DFT results

N2 on α-cristobalite SiO2(101) with 2.4 trimethylsiloxy and 2.4 OH groups per nm², molecularly adsorbed at 0.61 per nm² by r2SCAN+rVV10 (remark: not checked against measurements; one of several forms of this termination) => adsorption energy (negative if bound) -0.21 eV